Task: estimate the r²SCAN result for Ni2TeY5 in Fmmm.
Answer: DOS within ~0.4 eV of EF 0.884 states/eV per atom

Task: estimate the GGA-PBEsol result for Hf5TiN5 in C2/m.
Answer: DOS within ~0.4 eV of EF 0.388 states/eV per atom, Voigt–Reuss–Hill shear modulus 137.6 GPa, VRH-averaged elastic modulus E 348.7 GPa, VRH Poisson's ratio 0.267, longitudinal sound speed in the polycrystalline material 5.848 km s⁻¹ and shear sound speed (polycrystalline) 3.296 km s⁻¹

Q: What does r²SCAN give for Pd substituting for Si in Hf3Si2 in P4/mbm (12.5% Pd)?
A: The DOS within ~0.4 eV of EF is 0.697 states/eV per atom.

Task: estimate the r²SCAN result for substitutional silver on the platinum site in Al2NiPt in I-4m2 (1 in 9).
Answer: DOS within ~0.4 eV of EF 0.234 states/eV per atom

Q: What does r²SCAN give for substitutional nickel on the copper site (site 2 of 4) in ordered Sr0.25Ca0.75Cu in P3m1 (1 in 16)?
A: The DOS within ~0.4 eV of EF is 0.586 states/eV per atom.

Task: estimate the GGA-PBEsol result for substitutional arsenic on the tin site in Au2SnU in R-3m (1 in 8).
Answer: DOS within ~0.4 eV of EF 1.745 states/eV per atom, total magnetic moment per cell 0.000 μ_B and maximum spin magnetic moment on a single atom 2.027 μ_B

Task: estimate the LDA result for a neutral vacant niobium site (site 1 of 2) in AlIrMo4Nb2 in Pm (32-atom cell).
Answer: DOS within ~0.4 eV of EF 0.938 states/eV per atom

Task: estimate the r²SCAN result for Ru4Ti5W in P4/mmm.
Answer: DOS within ~0.4 eV of EF 0.457 states/eV per atom

Q: What does r²SCAN give for a neutral vacant strontium site (next to 4 Ge and 3 Ir) in GeIrSr2 in Amm2 (32-atom cell)?
A: The DOS within ~0.4 eV of EF is 0.520 states/eV per atom.

Task: estimate the HLE17 result for BiIn2Ni2 in P3m1.
Answer: DOS within ~0.4 eV of EF 0.455 states/eV per atom

Q: What does r²SCAN give for a neutral Ni-on-V antisite in VNiGa in I4mm (27-atom cell)?
A: The DOS within ~0.4 eV of EF is 0.765 states/eV per atom.

Q: What does r2SCAN+rVV10 give for substitutional rhenium on the nickel site in L10 FeNi in P4/mmm (25% Re)?
A: The DOS within ~0.4 eV of EF is 0.862 states/eV per atom, the spin polarisation of the electronic states near the Fermi level is -4.44 %, the total magnetic moment per cell is 10.73 μ_B and the maximum spin magnetic moment on a single atom is 2.611 μ_B.

Q: What does r2SCAN+SOC give for a neutral vacant sulfur site in AsIn3S2 in Immm (30-atom cell)?
A: The DOS within ~0.4 eV of EF is 0.258 states/eV per atom.

Q: What does r2SCAN+SOC give for substitutional sodium on the scandium site in CSc2 in P-3m1 (1 in 18)?
A: The DOS within ~0.4 eV of EF is 0.671 states/eV per atom.

Task: estimate the rev-vdW-DF2 result for CGaNbTi in P6_3mc.
Answer: DOS within ~0.4 eV of EF 0.338 states/eV per atom

Q: What does HSE give for a neutral strontium-on-magnesium antisite (next to 8 Mg and 2 Pt) in Mg11PtSr in P-1 (26-atom cell)?
A: The DOS within ~0.4 eV of EF is 0.423 states/eV per atom.

Task: estimate the GGA-PBEsol result for Sc6Ru5 in Immm.
Answer: DOS within ~0.4 eV of EF 0.726 states/eV per atom, Voigt–Reuss–Hill shear modulus 38.74 GPa, VRH-averaged elastic modulus E 105.5 GPa, max. Γ phonon freq. (computed cell) 286.6 cm^-1, VRH Poisson's ratio 0.362 and longitudinal sound speed in the polycrystalline material 5.131 km s⁻¹

Task: estimate the GGA-PBEsol result for CoO6SeSr in P312.
Answer: DOS within ~0.4 eV of EF 0.401 states/eV per atom, spin polarisation of the electronic states near the Fermi level -71.85 % and maximum spin magnetic moment on a single atom 0.664 μ_B

Q: What does MS-PBEl give for substitutional sulfur on the selenium site (site 1 of 3) in Cr7Se8 in C2/m (1 in 16)?
A: The DOS within ~0.4 eV of EF is 0.494 states/eV per atom, the spin polarisation of the electronic states near the Fermi level is 5.33 %, the total magnetic moment per cell is 7.36 μ_B and the maximum spin magnetic moment on a single atom is 3.411 μ_B.

Q: What does HSE give for substitutional palladium on the gold site in AuFeSb4 in P2_1/c (1 in 4)?
A: The DOS within ~0.4 eV of EF is 0.277 states/eV per atom.

Task: estimate the GGA-PBEsol result for a neutral In vacancy in InTe in Fm-3m (32-atom cell).
Answer: DOS within ~0.4 eV of EF 0.408 states/eV per atom

Q: What does r²SCAN give for a neutral magnesium-on-indium antisite in InMg2N in R-3m (28-atom cell)?
A: The DOS within ~0.4 eV of EF is 0.231 states/eV per atom.

Q: What does r2SCAN+SOC give for substitutional carbon on the nitrogen site (site 6 of 6) in HfN6TiZr4 in P4mm (1 in 24)?
A: The DOS within ~0.4 eV of EF is 0.341 states/eV per atom.

Q: What does LDA give for PdRh2Se4 in I4_1/amd?
A: The DOS within ~0.4 eV of EF is 0.535 states/eV per atom.